First-principles data

Calculations on L12 Mn3Ge (Pm-3m) with r²SCAN yield a lead of the lowest order, collinear or not, over parallel spins of 239 meV per magnetic atom.
With r2SCAN+U, we obtain for CrAsO₄ (I4₁md) a lead of the lowest order, collinear or not, over parallel spins of 13 meV per magnetic atom.
Calculations on Li₄Fe₃CrO₈ (R3̄m) with r2SCAN+U yield a lead of the lowest order, collinear or not, over parallel spins of 34 meV per magnetic atom.